{"formula": "Si(100) 2×1 with both atoms of every dimer bearing one F", "case": "etch step (*Ge)SiF3 + *Ge-F → *Ge + *Ge + SiF4(g) (SiF4 leaving, with a neighbour's F; once the site has reacted with 2 F2; Ge in place of two of the site's Si neighbours), 1.18 nm² supercell", "xc": "HSE06-D3(BJ)//r2SCAN+rVV10", "remark": "r2SCAN+rVV10 missed its lab check on desorption", "reaction energy including product desorption [eV]": -0.20, "reaction energy of the product desorption step [eV]": 0.37}